{"compound": "Pd₈AlSn₂", "space_group": "Immm", "method": "DFT-r2SCAN", "mean Bader charge (Pd) [e]": -0.42, "mean Bader charge (Al) [e]": 1.73, "mean Bader charge (Sn) [e]": 0.82}